Computed values

r²SCAN with semicore states predicts that a Ga atom (bonded to 4 O at 1.82 to 1.88 Å) in a-InGaZnO4 (low density, 5.53 g/cc) (defect-free, quenched sample 6) (remark: such values missed their lab check; a learned potential made the glass) has a quadrupole coupling C_Q of ⁷¹Ga of -17.3 MHz.